First-principles data

Calculations on silver on a lattice site adjacent to the hydrogen interstitial (Ag_{Si}–H_{i}) in Si (charge +1, spin 1/2, about C1 symmetry, nucleus: Si with 3 Si at 2.31 to 2.38 Å and 1 Ag at 2.40 Å, 4.16 Å from the atom with the most spin) with r2SCAN on HSE06 geometries yield an atomic spin population (Voronoi partitioning) of 0.088 electrons.
Calculations on oxygen at the phosphorus position (O_{P}) in GaP (charge 0, spin 1/2, about C3v symmetry, nucleus: Ga with 4 P at 2.36 Å, 3.87 Å from the atom with the most spin, mean of 3 alike) with HSE06 yield an atomic spin population (Voronoi partitioning) of 0.023 electrons, an integrated s spin density inside the atomic PAW sphere of 0.007 electrons, a Np↑ − Np↓ in the atom's PAW sphere of 0.010 electrons and a d-orbital spin population in the atom's PAW sphere of 0.004 electrons.
Calculations on the hydrogen interstitial adjacent to the nitrogen interstitial (H_{i}–N_{i}) in monoclinic HfO2 (charge -1, spin 1/2, about C1 symmetry, nucleus: Hf with 7 O at 2.05 to 2.33 Å and 1 N at 2.28 Å, 2.28 Å from the atom with the most spin) with DD-PBE0 on HSE06 geometries (remark: this charge is never the stable one) yield an atomic spin population (Voronoi partitioning) of 0.006 electrons.
Calculations on phosphorus at the silicon position adjacent to the oxygen interstitial (P_{Si}–O_{i}) in 4H-SiC (P6_3mc) (4H polytype, charge 0, spin 1/2, on the hexagonal site of Si, about Cs symmetry, nucleus: P with 1 O at 1.59 Å and 3 C at 1.81 to 1.83 Å, part of the defect and with the most spin) with HSE06 (remark: this charge is never the stable one) yield an atomic spin population (Voronoi partitioning) of 0.304 electrons, an integrated s spin density inside the atomic PAW sphere of 0.023 electrons, a Np↑ − Np↓ in the atom's PAW sphere of 0.111 electrons and a d-orbital spin population in the atom's PAW sphere of 0.057 electrons.
With r2SCAN on HSE06 geometries, we obtain for P on Si's site next to interstitial H in beta-Si3N4 (P63/m) (charge +1, spin 1/2, about C1 symmetry, nucleus: Si with 4 N at 1.72 to 1.78 Å, 2.7 Å from the atom with the most spin, mean of 2 alike) (remark: this charge is never the stable one) an atomic spin population (Voronoi partitioning) of -0.001 electrons.
Calculations on a boron vacancy (V_{B}) in cubic BN (charge 0, spin 3/2, about Td symmetry, nucleus: B with 4 N at 1.52 to 1.58 Å, 1.52 Å from the atom with the most spin, mean of 12 alike) with r2SCAN on HSE06 geometries yield an atomic spin population (Voronoi partitioning) of -0.007 electrons.
Calculations on interstitial oxygen (O_{i}) in α-quartz SiO2 (charge +1, spin 1/2, about C1 symmetry, nucleus: Si with 4 O at 1.58 to 1.77 Å, 2.65 Å from the atom with the most spin) with r2SCAN on HSE06 geometries yield an atomic spin population (Voronoi partitioning) of -0.005 electrons.
Calculations on an oxygen vacancy (V_{O}) in zircon-type HfSiO4 (charge +1, spin 1/2, about Cs symmetry, nucleus: Hf with 7 O at 2.02 to 2.26 Å, 3.74 Å from the atom with the most spin) with HSE06 (remark: this charge is never the stable one) yield an atomic spin population (Voronoi partitioning) of 0.070 electrons, an integrated s spin density inside the atomic PAW sphere of 0.001 electrons, a Np↑ − Np↓ in the atom's PAW sphere of 0.002 electrons and a d-orbital spin population in the atom's PAW sphere of 0.020 electrons.